Computed values

Compound	Theory	Remark	Result
amorphous Si–Al–Na–B–O (20 at.% Si, 7.7 at.% Al, 6.2 at.% Na, 4.6 at.% B and 61.5 at.% O)	r²SCAN+rVV10	a learned potential made the glass	harmonic phonon specific heat at 500 K 1.02 J/g·K; harmonic phonon specific heat at 600 K 1.08 J/g·K
amorphous Ba–Zn–Si–O (20.2 at.% Ba, 14.3 at.% Zn, 10.3 at.% Si and 55.2 at.% O)	r²SCAN+rVV10	a learned potential made the glass	harmonic phonon specific heat at 500 K 0.457 J/g·K; harmonic phonon specific heat at 600 K 0.471 J/g·K
WSi glass (atomic ratio W:Si = 68:32)	r²SCAN	a learned potential made the glass	harmonic phonon specific heat at 500 K 0.179 J/g·K; harmonic phonon specific heat at 600 K 0.181 J/g·K
amorphous Zn–Sn–In–O (27.2 at.% Zn, 11.2 at.% Sn, 4.8 at.% In and 56.8 at.% O)	r²SCAN+rVV10	a learned potential made the glass	harmonic phonon specific heat at 100 K 0.199 J/g·K; harmonic phonon specific heat at 150 K 0.286 J/g·K; harmonic phonon specific heat at 200 K 0.351 J/g·K; harmonic phonon specific heat at 250 K 0.398 J/g·K; harmonic phonon specific heat at room temperature 0.432 J/g·K; harmonic phonon specific heat at 400 K 0.474 J/g·K
amorphous Zr–Ta–Ti–Al–O (16.5 at.% Zr, 6.3 at.% Ta, 5.6 at.% Ti, 4.6 at.% Al and 66.9 at.% O)	r²SCAN+rVV10	a learned potential made the glass	harmonic phonon specific heat at 500 K 0.535 J/g·K; harmonic phonon specific heat at 600 K 0.555 J/g·K
amorphous Al–La–O (31.2 at.% Al, 8.8 at.% La and 60 at.% O)	r²SCAN+rVV10	a learned potential made the glass	harmonic phonon specific heat at 500 K 0.702 J/g·K; harmonic phonon specific heat at 600 K 0.735 J/g·K
amorphous B44Si34C22 at 2.098 g/cm³	r²SCAN+rVV10	a learned potential made the glass; the alloy has partly unmixed	harmonic phonon specific heat at 100 K 0.239 J/g·K; harmonic phonon specific heat at 150 K 0.446 J/g·K; harmonic phonon specific heat at 200 K 0.632 J/g·K; harmonic phonon specific heat at 250 K 0.787 J/g·K; harmonic phonon specific heat at room temperature 0.911 J/g·K; harmonic phonon specific heat at 400 K 1.09 J/g·K
amorphous Al–Ti–Hf–O (21.8 at.% Al, 10.7 at.% Ti, 4.4 at.% Hf and 63 at.% O)	r²SCAN+rVV10	a learned potential made the glass	harmonic phonon specific heat at 100 K 0.190 J/g·K; harmonic phonon specific heat at 150 K 0.318 J/g·K; harmonic phonon specific heat at 200 K 0.429 J/g·K; harmonic phonon specific heat at 250 K 0.518 J/g·K; harmonic phonon specific heat at room temperature 0.586 J/g·K; harmonic phonon specific heat at 400 K 0.678 J/g·K
amorphous GeTeSe (atomic ratio Ge:Te:Se = 33:45:22)	r²SCAN+rVV10	a learned potential made the glass	harmonic phonon specific heat at 100 K 0.190 J/g·K; harmonic phonon specific heat at 150 K 0.219 J/g·K; harmonic phonon specific heat at 200 K 0.232 J/g·K; harmonic phonon specific heat at 250 K 0.239 J/g·K; harmonic phonon specific heat at room temperature 0.243 J/g·K; harmonic phonon specific heat at 400 K 0.247 J/g·K
amorphous Si–Al–O (27.3 at.% Si, 7.3 at.% Al and 65.5 at.% O)	r²SCAN+rVV10	a learned potential made the glass	harmonic phonon specific heat at 100 K 0.262 J/g·K; harmonic phonon specific heat at 150 K 0.415 J/g·K; harmonic phonon specific heat at 200 K 0.545 J/g·K; harmonic phonon specific heat at 250 K 0.654 J/g·K; harmonic phonon specific heat at room temperature 0.745 J/g·K; harmonic phonon specific heat at 400 K 0.884 J/g·K
amorphous Si20In12Te68	r²SCAN+rVV10	a learned potential made the glass	harmonic phonon specific heat at 100 K 0.170 J/g·K; harmonic phonon specific heat at 150 K 0.196 J/g·K; harmonic phonon specific heat at 200 K 0.209 J/g·K; harmonic phonon specific heat at 250 K 0.217 J/g·K; harmonic phonon specific heat at room temperature 0.222 J/g·K; harmonic phonon specific heat at 400 K 0.227 J/g·K
amorphous La–Hf–O–N (25.4 at.% La, 15.6 at.% Hf, 38.3 at.% O and 20.6 at.% N)	r²SCAN+rVV10	a learned potential made the glass	harmonic phonon specific heat at 100 K 0.142 J/g·K; harmonic phonon specific heat at 150 K 0.198 J/g·K; harmonic phonon specific heat at 200 K 0.237 J/g·K; harmonic phonon specific heat at 250 K 0.264 J/g·K; harmonic phonon specific heat at room temperature 0.283 J/g·K; harmonic phonon specific heat at 400 K 0.306 J/g·K
amorphous Si–Ca–O–N (29.3 at.% Si, 8.8 at.% Ca, 50.7 at.% O and 11.1 at.% N)	r²SCAN+rVV10	a learned potential made the glass	harmonic phonon specific heat at 100 K 0.260 J/g·K; harmonic phonon specific heat at 150 K 0.409 J/g·K; harmonic phonon specific heat at 200 K 0.533 J/g·K; harmonic phonon specific heat at 250 K 0.636 J/g·K; harmonic phonon specific heat at room temperature 0.721 J/g·K; harmonic phonon specific heat at 400 K 0.848 J/g·K
amorphous Si75N25 at 2.549 g/cm³	r²SCAN+rVV10	a learned potential made the glass	harmonic phonon specific heat at 500 K 0.874 J/g·K; harmonic phonon specific heat at 600 K 0.911 J/g·K
amorphous AsSbTeSe (atomic ratio As:Sb:Te:Se = 28:8:40:24)	r²SCAN+rVV10	a learned potential made the glass	harmonic phonon specific heat at 100 K 0.192 J/g·K; harmonic phonon specific heat at 150 K 0.218 J/g·K; harmonic phonon specific heat at 200 K 0.230 J/g·K; harmonic phonon specific heat at 250 K 0.236 J/g·K; harmonic phonon specific heat at room temperature 0.239 J/g·K; harmonic phonon specific heat at 400 K 0.243 J/g·K
amorphous Sn–Si–Zn–O (24.5 at.% Sn, 5.6 at.% Si, 4.9 at.% Zn and 65 at.% O)	r²SCAN+rVV10	a learned potential made the glass	harmonic phonon specific heat at 500 K 0.493 J/g·K; harmonic phonon specific heat at 600 K 0.512 J/g·K
amorphous GeTeSe (atomic ratio Ge:Te:Se = 34:23:43)	r²SCAN+rVV10	a learned potential made the glass	harmonic phonon specific heat at 500 K 0.278 J/g·K; harmonic phonon specific heat at 600 K 0.280 J/g·K
amorphous In62Sn24W14 oxide	r²SCAN+rVV10	a learned potential made the glass	harmonic phonon specific heat at 100 K 0.159 J/g·K; harmonic phonon specific heat at 150 K 0.229 J/g·K; harmonic phonon specific heat at 200 K 0.283 J/g·K; harmonic phonon specific heat at 250 K 0.322 J/g·K; harmonic phonon specific heat at room temperature 0.351 J/g·K; harmonic phonon specific heat at 400 K 0.388 J/g·K
amorphous Sb33Ge5Te62	r²SCAN+rVV10	a learned potential made the glass	harmonic phonon specific heat at 500 K 0.201 J/g·K; harmonic phonon specific heat at 600 K 0.202 J/g·K
amorphous As$_2$Se$_3$	r²SCAN+rVV10	a learned potential made the glass	harmonic phonon specific heat at 100 K 0.226 J/g·K; harmonic phonon specific heat at 150 K 0.269 J/g·K; harmonic phonon specific heat at 200 K 0.289 J/g·K; harmonic phonon specific heat at 250 K 0.300 J/g·K; harmonic phonon specific heat at room temperature 0.307 J/g·K; harmonic phonon specific heat at 400 K 0.313 J/g·K
amorphous Al–Si–O (26.4 at.% Al, 11.3 at.% Si and 62.3 at.% O)	r²SCAN+rVV10	a learned potential made the glass	harmonic phonon specific heat at 500 K 1.00 J/g·K; harmonic phonon specific heat at 600 K 1.06 J/g·K
amorphous GeTeSe (atomic ratio Ge:Te:Se = 6:37:57)	r²SCAN+rVV10	a learned potential made the glass	harmonic phonon specific heat at 500 K 0.255 J/g·K; harmonic phonon specific heat at 600 K 0.256 J/g·K
amorphous Ni50Ti50	r²SCAN	a learned potential made the glass	harmonic phonon specific heat at 500 K 0.455 J/g·K; harmonic phonon specific heat at 600 K 0.459 J/g·K
amorphous SiC:H (13 at.% Si, 65 at.% C and 22 at.% H, mass density 2.106 g cm⁻³)	r²SCAN+rVV10	a learned potential made the glass	harmonic phonon specific heat at 500 K 1.30 J/g·K; harmonic phonon specific heat at 600 K 1.45 J/g·K
amorphous GeTeS (atomic ratio Ge:Te:S = 8:42:50)	r²SCAN+rVV10	a learned potential made the glass	harmonic phonon specific heat at 100 K 0.217 J/g·K; harmonic phonon specific heat at 150 K 0.259 J/g·K; harmonic phonon specific heat at 200 K 0.283 J/g·K; harmonic phonon specific heat at 250 K 0.298 J/g·K; harmonic phonon specific heat at room temperature 0.306 J/g·K; harmonic phonon specific heat at 400 K 0.316 J/g·K
amorphous Ni50B35Ta15	r²SCAN	a learned potential made the glass	harmonic phonon specific heat at 100 K 0.167 J/g·K; harmonic phonon specific heat at 150 K 0.235 J/g·K; harmonic phonon specific heat at 200 K 0.282 J/g·K; harmonic phonon specific heat at 250 K 0.314 J/g·K; harmonic phonon specific heat at room temperature 0.337 J/g·K; harmonic phonon specific heat at 400 K 0.365 J/g·K
amorphous Hf–Zr–Y–Sc–O (12.8 at.% Hf, 9.9 at.% Zr, 7.1 at.% Y, 5.7 at.% Sc and 64.5 at.% O)	r²SCAN+rVV10	a learned potential made the glass	harmonic phonon specific heat at 500 K 0.440 J/g·K; harmonic phonon specific heat at 600 K 0.454 J/g·K
amorphous Ga–Ge–W–O (17.3 at.% Ga, 9.8 at.% Ge, 6.8 at.% W and 66 at.% O)	r²SCAN+rVV10	a learned potential made the glass; the cells have voids	harmonic phonon specific heat at 100 K 0.192 J/g·K; harmonic phonon specific heat at 150 K 0.275 J/g·K; harmonic phonon specific heat at 200 K 0.338 J/g·K; harmonic phonon specific heat at 250 K 0.387 J/g·K; harmonic phonon specific heat at room temperature 0.425 J/g·K; harmonic phonon specific heat at 400 K 0.478 J/g·K
amorphous As38Ge31Se31	r²SCAN+rVV10	a learned potential made the glass	harmonic phonon specific heat at 100 K 0.220 J/g·K; harmonic phonon specific heat at 150 K 0.269 J/g·K; harmonic phonon specific heat at 200 K 0.292 J/g·K; harmonic phonon specific heat at 250 K 0.305 J/g·K; harmonic phonon specific heat at room temperature 0.312 J/g·K; harmonic phonon specific heat at 400 K 0.320 J/g·K
amorphous Ta–Al–Zr–O (20.9 at.% Ta, 4.9 at.% Al, 4.9 at.% Zr and 69.3 at.% O)	r²SCAN+rVV10	a learned potential made the glass	harmonic phonon specific heat at 500 K 0.399 J/g·K; harmonic phonon specific heat at 600 K 0.414 J/g·K
amorphous Zr–La–Si–Hf–O (15.2 at.% Zr, 7.6 at.% La, 6.9 at.% Si, 4.8 at.% Hf and 65.4 at.% O)	r²SCAN+rVV10	a learned potential made the glass	harmonic phonon specific heat at 500 K 0.482 J/g·K; harmonic phonon specific heat at 600 K 0.499 J/g·K
amorphous Zr58Hf42 oxide	r²SCAN+rVV10	a learned potential made the glass	harmonic phonon specific heat at 100 K 0.142 J/g·K; harmonic phonon specific heat at 150 K 0.219 J/g·K; harmonic phonon specific heat at 200 K 0.279 J/g·K; harmonic phonon specific heat at 250 K 0.323 J/g·K; harmonic phonon specific heat at room temperature 0.356 J/g·K; harmonic phonon specific heat at 400 K 0.396 J/g·K